amorphous InZnO_x (In/Zn = 1/5), Zn atom (bonded to 4 O; 3.90 Å from the defect) at interstitial H (charge -1; as H on metal; nearest metals Zn at 1.7 Å, Zn at 1.7 Å, Zn at 2.9 Å, Zn at 3.1 Å and Zn at 3.2 Å)
functional: r2SCAN
remark: such values missed their lab check; a learned potential made the glass; usually not the lowest form at this charge
C_Q (e²qQ/h) of ⁶⁷Zn: -25.8 MHz
EFG tensor asymmetry: 0.80

platinum dialuminide (No. 225), CaF2-type, uniaxial tensile stress along [111] superimposed on a fixed hydrostatic pressure of 8 GPa, other stresses relaxed, stress and strain measured from the pressurized state
functional: r2SCAN
remark: past the first instability in r2SCAN
volume strain ε_V in tension at ε = 10%: 2.0 %
volume strain ε_V in tension at ε = 12.5%: 2.3 %
volume strain ε_V in tension at ε = 15%: 2.7 %
volume strain ε_V in tension at ε = 17.5%: 3.1 %
volume strain ε_V in tension at ε = 18.8%: 3.3 %
volume strain ε_V in tension at ε = 20%: 3.4 %

copper dialuminide (No. 140), suspended (110)-oriented film, 3.11 nm in thickness,, [1-1-1] transport at 300 K, 29-atomic-layer slab with two Al-terminated surfaces, each cleaved 1.35 Å above the underlying Al layer, top side carrying an ordered H adlayer of 4.9 × 10¹⁴ atoms/cm²
functional: r2SCAN
remark: not checked against measurements
ballistic conductance per unit width at E − E_F = -0.2 eV: 26.9 G₀/nm
ballistic conductance per unit width at E − E_F = -0.1 eV: 27.4 G₀/nm
ballistic conductance per unit width at E − E_F = +0.1 eV: 26.3 G₀/nm
ballistic conductance per unit width at E − E_F = +0.2 eV: 26.3 G₀/nm

bcc elemental tantalum, complex formed by a substitutional Ti atom and a Ta vacancy, in the lowest-lying minimum on its diffusion path
functional: r2SCAN
remark: a rival form or path lies close; the same calculation in PBEsol missed its lab check
minimum principal component of the elastic dipole tensor (positive = expansive): -12.0 eV
median of the three elastic dipole tensor eigenvalues (positive when the crystal tends to expand): -10.8 eV
maximum eigenvalue of the elastic dipole tensor P_ij (positive = expansive): -10.8 eV